At the r²SCAN+rVV10 level, the etch step (*Si)2(*SiI)SiI + I(g) → (*Si)2SiI2 + *SiI• (I• breaking the Si-Si dimer bond) on (2×1)-reconstructed Si(100) carrying one I on every dimer atom (surface unit cell of 1.18 nm²) (remark: includes the strain of a crowded layer; the saddle may be that of another motion) shows a zero-point correction to the activation barrier (from the adsorbed state) of 0.00 eV. At the r²SCAN+rVV10 level, the reaction O-H* + SiMe2(NMe2)2 → O-SiMe(NMe2)2* + CH4 (first ligand exchange) on α-cristobalite SiO2(101) with 4.9 single Si-OH groups per nm² (surface cell area 1.63 nm²) shows a zero-point correction to the activation barrier (from the adsorbed state) of -0.04 eV, a zero-point correction to the transition-state energy (relative to the separated reactants) of -0.05 eV, a zero-point correction to the adsorption energy before reaction of -0.01 eV and a zero-point correction to the reaction energy (from the separated reactants to the separated products) of -0.05 eV. At the r²SCAN+rVV10 level, the reaction Ge (second layer) + Si (top layer) → Ge (top layer) + Si (second layer) (direct exchange between the top two layers; the two bonded atoms swap places directly, with no adatom or vacancy to help) on Cl-terminated Si(001)-(2×1) under −1.5% in-plane strain (surface cell area 2.29 nm²) shows a zero-point correction to the activation barrier of -0.05 eV and a zero-point correction to the reaction energy of 0.00 eV.